First-principles data

r2SCAN meta-GGA predicts that an O atom (bonded to 1 In, 1 Ga and 1 Zn; 3.20 Å from the defect) at interstitial H (charge -1; as a hydroxyl; nearest metals Zn at 2.4 Å, In at 2.6 Å, In at 3.0 Å, Ga at 3.2 Å and Ga at 3.2 Å) in low-density amorphous InGaZnO4 (5.24 g/cm³) (remark: not checked against measurements; a learned potential made the glass; metals trap two of the electrons, and in HSE06 such forms are almost never as stable as charge +1; includes a lasting rearrangement of the glass; without the cell's charged background, about 0.2 eV higher per unit of positive charge; with the core hole its sign may differ) has an initial-state O 1s core-level binding energy shift relative to the O average in the defect-free film of -0.07 eV and an O 1s binding energy shift in the initial-state approximation, relative to the same atom without the defect of 0.08 eV.